Calculated properties

Nowotny–Juza LiCdAs(110) (thickness t = 4.5 Å) was studied in PBEsol+D3(BJ), where its computed smallest direct gap equals 0.984 eV. Within hybrid DFT (HSE06), substitutional chlorine on the sulfur site (site 4 of 5) in Hf₂ZrS₅Se (space group P3m1, No. 156) (1-in-20 replacement) is found to have a computed widest gap near the Fermi level of 1.065 eV and a computed gap between filled and empty levels of 0.000 eV.